Calculated properties

With PBEsol, we obtain for B diffusion along the coincidence interface of W(001) with TiN(001) (8:9 supercell match, relative rotation 45°, with the strain (-0.2% and -0.2%) applied to TiN) (remark: the same calculation in r2SCAN missed its lab check; an idealized interface) a migration barrier of the interstitial B (along [010]) of 3.25 eV and a migration barrier of the interstitial B (along [-100]) of 3.25 eV.
Calculations on a Nb-on-Al substitution (Nb_Al) in alpha-aluminum oxide (charge -1, spin 3/2, about C3 symmetry, nucleus: O with 3 Al at 1.79 to 1.93 Å and 1 Nb at 2.11 Å, 2.11 Å from the atom with the most spin, mean of 3 alike) with DD-PBE0 on HSE06 geometries yield an isotropic ¹⁷O hyperfine coupling a of -0.38 MHz, an axial ¹⁷O hyperfine coupling b (A∥ = a + 2b) of 1.70 MHz, a quadrupole coupling eQVzz/h of ¹⁷O of 2.20 MHz and a net spin on the atom (in its Voronoi cell) of 0.116 electrons.
With HISS, we obtain for a pair made of a F-on-N substitution and a Sc-on-Ga substitution (F_N–Sc_Ga) in gallium nitride (GaN) (overall spin moment 0 μB when the defect charge is +2, 1 μB when it is +1) (remark: one charge is never the lowest (negative U); one vibration describes it poorly; such barriers missed their lab check, and real ones can be far lower) a classical capture barrier from the configuration-coordinate curves (hole capture at charge +1) of 0.65 eV.
With optB86b-vdW on r2SCAN geometries, we obtain for the Cr interstitial (Cr_i) in vanadium nitride (VN) [P-6m2, No. 187] (remark: not checked against measurements) a solution energy (against bulk Cr) of 8.53 eV.
With rev-vdW-DF2, we obtain for Ru(C6H6)(chd) adsorbed on Ru(10-15) precovered with 5.9 NH per nm² (1.69 nm² cell, chd: 1,3-cyclohexadiene) (remark: this method missed its lab check on clean surfaces; the layer rearranges into a higher form than its reference, and a lower one may exist; an adsorbate's ring lies on the surface, and has nearly left its metal; an adsorbed state may be short-lived; the search may have missed a lower arrangement of the layer) a change in adsorption energy from the clean surface (positive if weaker) of 1.99 eV.
Calculations on a pair made of a N-on-O substitution and a N-on-O substitution (N_O–N_O) in rutile tin dioxide (charge +2, spin 1, about C1 symmetry, nucleus: Sn with 6 O at 2.04 to 2.07 Å, 4.58 Å from the atom with the most spin) with DD-PBE0 on HSE06 geometries (remark: the isotropic part lacks core polarization) yield an isotropic ¹¹⁹Sn hyperfine coupling a of 13.8 MHz and an axial ¹¹⁹Sn hyperfine coupling b (A∥ = a + 2b) of 0.47 MHz.
Calculations on the reaction cyclo[C(CH3)(SiI3)CHCHCHCH]* → (MeCp)* + SiI3* on Si-terminated HfSi(210) (axes b < c < a) with rev-vdW-DF2 (remark: this method missed its lab check; an adsorbate has partly split; it probably has a faster way to split; further bonds break past the saddle) yield an activation barrier from the adsorbed reactant of 0.53 eV.
Calculations on a pair made of a Ti-on-Zr substitution and a missing O atom (Ti_Zr–v_O) in baddeleyite (zirconium dioxide) (charge -1, spin 1/2, on the O site with 3 Zr at a mean 2.09 Å, about C1 symmetry, nucleus: O with 2 Zr at 2.03 to 2.12 Å and 1 Ti at 2.04 Å, 2.04 Å from the atom with the most spin) with PBEsol on HSE06 geometries (remark: the sign means little, as η is near 1) yield a quadrupole coupling eQVzz/h of ¹⁷O of -0.58 MHz.
With PBEsol, we obtain for polar orthorhombic (Pca21) ZrO2 with Be on 3.12% of the cation sites and compensating vacancies on 1.56% of the O sites (clamped to the polar phase's (111) plane at 0% biaxial strain, in its own lowest orientation, one quasi-random Zr31BeO63 cell) (remark: not checked against measurements) a computed band gap (counting any defect levels) of 3.63 eV.
With r2SCAN, we obtain for a Mn-on-Si substitution (Mn_Si) in zinc-blende silicon carbide (charge state 0, 3 unpaired spins) (remark: rough, as its electronic state depends on the k-points) a displacement of Mn from the lattice site of 0.02 Å.
With r2SCAN+rVV10, we obtain for Sc on S's site in free-standing monolayer 2H-MoS2 (remark: a lower bound, as the guest's own compounds aren't counted; not checked against measurements) a formation energy when neutral (Mo-rich, with Sc from hcp Sc) of 0.33 eV and a formation energy when neutral (S-rich, with Sc from hcp Sc) of 1.72 eV.
With r2SCAN, we obtain for a Zn atom (bonded to 2 O and 1 H; to 3 O without the defect; 1.71 Å from the defect) at an O vacancy holding one H (charge +1; as H on metal; the missing O was bonded to 2 Ga and 1 Zn; nearest metals Ga at 1.8 Å, Zn at 2.0 Å, Ga at 2.8 Å, Ga at 3.5 Å and Ga at 3.6 Å) in a-GaZnO (Ga:Zn = 1:1) (remark: not checked against measurements; a learned potential made the glass; without the cell's charged background, about 0.2 eV higher per unit of positive charge; with the core hole its sign may differ) an initial-state Zn 1s binding-energy shift (relative to its element's mean in the defect-free film) of 1.41 eV and an initial-state Zn 1s binding-energy shift (relative to the same atom without the defect) of 0.65 eV.
With r2SCAN on HSE06 geometries, we obtain for a pair made of a C-on-O substitution and a Ga-on-In substitution (C_O–Ga_In) in cubic indium(III) oxide (charge +3, spin 1/2, on the In site with 6 O at a mean 2.19 Å, about C1 symmetry, nucleus: Ga with 3 O at 1.85 to 1.86 Å and 1 C at 1.91 Å, part of the defect, 3.31 Å from the atom with the most spin) (remark: probably depends on the cell's size) a quadrupole coupling eQVzz/h of ⁶⁹Ga of 37.0 MHz and a net spin on the atom (in its Voronoi cell) of 0.024 electrons.
With HSE06 on r2SCAN geometries, we obtain for an O atom (bonded to 1 In, 1 Ga and 1 Zn at 1.81 to 2.10 Å) in amorphous multicomponent oxide with In, Ga and Zn cations in a mole ratio of 2:3:1 (quenched, defect-free, sample ID 3) (remark: such values missed their lab check; a learned potential made the glass) a quadrupole coupling C_Q of ¹⁷O of 6.35 MHz.
With r2SCAN ΔSCF on r2SCAN+rVV10 geometries, we obtain for an Al atom (bonded to 2 C and Cl, and to O of the surface) of intact adsorbed AlMe2Cl on β-Si3N4(0001) with 6.0 OH and 6.0 NH per nm² (coverage 0.67 per nm²) (remark: its lab check passed, but had no case like this; the surface is metastable, as it has a lower form; its calibration, in a metal, may not carry over; a bond of the surface opens) a core-level Al 2p3/2 binding energy (from the vacuum level of the adsorbate-free surface, calibrated to one measured line) of 78.04 eV.
Calculations on an O atom (bonded to 3 Ga; 3.36 Å from the defect) at interstitial H (charge -1; as a hydroxyl; nearest metals Ga at 2.4 Å, Ga at 2.5 Å, In at 2.6 Å, Ga at 3.0 Å and Ga at 3.1 Å) in a-InGaO (In:Ga = 1:5) with HSE06 on r2SCAN geometries (remark: such values missed their lab check; a learned potential made the glass; metals trap two of the electrons, and in HSE06 such forms are almost never as stable as charge +1) yield a quadrupole coupling C_Q of ¹⁷O of 4.99 MHz.
Calculations on a Ga atom (in C4H10Ga; bonded to 2 C, and to 2 O of the surface) of the adsorbed product of the step GaEt3 → GaEt2* + Et* on clean m-HfO2(-111) (areal coverage of 0.76 per square nanometer) with r2SCAN ΔSCF on r2SCAN+rVV10 geometries (remark: not checked against measurements; the product may have lower forms) yield a core-level Ga 2p3/2 binding-energy shift (relative to Ga bonded to 3 C in gaseous GaEt3) of -0.74 eV, an initial-state part of the Ga 2p3/2 shift (relative to Ga bonded to 3 C in gaseous GaEt3) of 0.26 eV and a final-state (screening) part of the Ga 2p3/2 shift (relative to Ga bonded to 3 C in gaseous GaEt3) of -1.00 eV.
Calculations on ZrCp(NMe2)3 adsorbed on bare hexagonal La2O3(0001) (coverage 0.83 per nm², intact) with r2SCAN+rVV10 yield a net Bader charge on the adsorbate of -0.10 e and a vacuum level shift on adsorption of -0.13 eV.
Calculations on B interstitial defect near the interface between SiO2 and the underlying Si3N4 (1.1 Å into the amorphous Si3N4 from interface 2, bonded to 1 N + 2 O at charge +3, bonded to 1 N + 1 O + 1 Si at charge -1) with TASK (remark: one site in one model; a metastable level in HSE06; the glass itself may hold the carrier; includes a wider rearrangement of the stack; its rebonding leaves an atom further out short of a bond; the defect moves or rebonds away from this site; the same calculation in HSE06 missed its lab check) yield a transition level above valence band of amorphous Si3N4 (+2/+1) of 0.07 eV.
Calculations on the etch step *GaBr2 + HBr(g) → *GaBr2-Br + H (on 1 O) (HBr splitting its H-Br bond; once the site has reacted with 2 HBr) on pristine β-Ga2O3(010) (1.37 nm² surface cell) with r2SCAN+rVV10 (remark: the surface is metastable, as it has a lower form) yield a highest occupied level of the slab (before the step, relative to vacuum) of -6.45 eV and a lowest unoccupied level of the slab (before the step, relative to vacuum) of -4.55 eV.
Calculations on zinc blende Zn0.67Mg0.33O with Al on 8.33% of the cation sites and compensating vacancies on 4.17% of the cation sites (stress-free, one quasi-random Zn26Mg16Al4O48 cell) with r2SCAN+rVV10 (remark: not checked against measurements) yield a lattice constant a of 4.521 Å.
Calculations on dissociation of adsorbed Al(CH3CH(CH2)CH3)(ethylcyclopentadienyl) into adsorbed Al(ethylcyclopentadienyl) and adsorbed CH3CH(CH2)CH3 on the Al/Ru-terminated (110) surface of RuAl with RPBE//rev-vdW-DF2 (remark: an adsorbate's ring lies on the surface, and has nearly left its metal) yield an activation barrier from the adsorbed reactant of 0.65 eV.
Calculations on the reaction Ir(hfac)(CO)2* → Ir(CF3C(O)CC(CF3)O)(CO)2* + H* on Ir(111) precovered with 6.2 CH3 per nm² (1.61 nm² cell, hfac: hexafluoroacetylacetonate) with harmonic transition-state theory on RPBE//rev-vdW-DF2 (remark: the barrier may be too high, as the path starts above the reactants' lowest state; may be too fast, as any rise to the separated fragments isn't counted; the reactant is unbound in this method, so this means little) yield a log10 of the forward rate constant in s⁻¹ (200 °C) of -27.7, a log10 of the forward rate constant in s⁻¹ (300 °C) of -20.8 and a log10 of the forward rate constant in s⁻¹ (400 °C) of -15.9.
Calculations on a Cl atom (bonded to Si; one of 6 alike) of intact adsorbed Si2Cl6 on Si(100)-(2×1) with every dimer capped by one NH2 and one H, the NH2 groups aligned on one side of the row (areal coverage of 0.85 per square nanometer) with HSE06 ΔSCF on r2SCAN+rVV10 geometries (remark: not checked against measurements) yield a core-level Cl 2p3/2 binding-energy shift (relative to Cl bonded to Si in gaseous Si2Cl6) of -2.96 eV.
Calculations on the aqueous oxidation of the Si-H bond of Si(OSiH3)(SiH3)2-H (a cluster model of silicon's native oxide) by H2O2 with F⁻ (3 additional explicit water molecules, 1 M preassociated etchant, stepwise oxidation) with ωB97M-V/C-PCM//B3LYP-D4 (remark: this method missed its lab check) yield a Gibbs energy of the reactant complex relative to the separated reactants (25 °C) of 32.4 kJ/mol, a Gibbs energy of the first transition state relative to the separated reactants (Si-O forms and 2 H transfers, 25 °C) of 53.4 kJ/mol, a Gibbs energy of the intermediate relative to the separated reactants (adduct, 25 °C) of 39.0 kJ/mol, a Gibbs energy of the second transition state relative to the separated reactants (H-O forms, Si-H breaks, O-O breaks and H transfer, 25 °C) of 92.7 kJ/mol and a Gibbs energy of the product complex relative to the separated reactants (25 °C) of -415.4 kJ/mol.
With ωB97X-D3(BJ), we obtain for an intermediate of the gas-phase reaction Si(OCH3)3(CH2CH2CH3) + cyclo[NHSiH2NHSiH2] → Si(OCH3)2(CH2CH2CH3)(NHSiH2NHSiH2OCH3) (singlet, with both the old and the new bonds; second reactant: a molecular model of a silazane ring of two Si; surface modeled: silicon nitride) (remark: a structure keeps a stray imaginary mode) an entropy at 298 K and 1 bar relative to the separated reactants of -225.4 J/(mol K).
With r2SCAN-D4//ωB97X-D3(BJ), we obtain for the gas-phase reaction Mo(MeCp)(CO)(NO) + Si(OH)(OSiH3)3 → MoH(OSi(OSiH3)3)(MeCp)(CO)(NO) (second reactant: a molecular model of a lone silanol; surface modeled: silica) (remark: not checked against measurements) an activation enthalpy at 298 K (from separated reactants, singlet path) of -56.0 kJ/mol.
With optB88-vdW//rev-vdW-DF2, we obtain for the dissociation of adsorbed HCHO into adsorbed HCO and H on Cl-precovered Mo(110) (8.9 Cl atoms per nm²) (surface cell area 1.12 nm²) (remark: the same calculation in rev-vdW-DF2 missed its lab check on clean surfaces' barriers; the layer rearranges into a higher form than its reference, and a lower one may exist; any barrier to entering the layer is left out) an energy of the transition state relative to the gas-phase reactant of 0.09 eV.
Calculations on an In atom (neighbours O at 2.16, 2.23, 2.23, 2.27 and 2.31 Å; H at 1.86 Å; nearest metal Zn at 3.19 Å; 1.86 Å from the defect) at an O vacancy holding two H (charge +2; as one H on metal and a hydroxyl; the missing O was bonded to 2 In and 2 Zn; nearest metals Zn at 2.2 Å, In at 2.2 Å, Zn at 2.3 Å, In at 2.6 Å and In at 2.9 Å) in a-InZnO (In:Zn = 2:1) with LAK ΔSCF on r2SCAN geometries (remark: not checked against measurements; a learned potential made the glass; includes a lasting rearrangement of the glass; without the cell's charged background, about 0.2 eV higher per unit of positive charge) yield a core-level In 3d binding-energy shift (relative to its element's mean in the defect-free film) of -0.16 eV.
With RPBE on r2SCAN geometries, we obtain for dissolved Rh in Ti [P63/mmc] (remark: the same calculation in r2SCAN missed its lab check on differences between solutes; this route is in doubt) an equilibrium activation energy of diffusion by vacancies, from its most stable site of 2.53 eV.
Calculations on a free-standing 3.95 nm thick (111) film of Rh [Fm-3m] (18 atomic layers) with r2SCAN (remark: magnetic here, unlike the bulk, perhaps spuriously; functionals differ widely on its moments) yield a largest atomic magnetic moment of 0.28 μB, a lowest atomic magnetic moment (negative if opposed to the largest) of -0.06 μB and a net sum of the atomic magnetic moments (per 18-atom cell) of 0.68 μB.
With ωB97M-V/C-PCM//B3LYP-D4, we obtain for the NH3-assisted Si(NH2)(OH)2-N(SiH3)2 + H2O reaction (aqueous Si–N cleavage, silicon nitride cluster model) (plus 3 explicit H2O, etchant conc. 1 M, proceeding associatively) (remark: this method missed its lab check; ωB97M-V's Si-N barriers are far below those from measured etch rates) a Gibbs energy barrier at 25 °C (largest rise from the reactants or any minimum reached first) of 73.9 kJ/mol and a log10 of the Eyring rate per bond in s⁻¹ (25 °C, 1 mol/L of etchant) of -0.2.